[DFT-r2SCAN] NbAg4 [I4/m]: ρ_calc = 10.09 g/cm3, mean NN distance = 2.858 Å, cell length a = 6.409 Å, lattice constant c = 4.200 Å, mean Ag-site bond distance (CN = 12) = 2.902 Å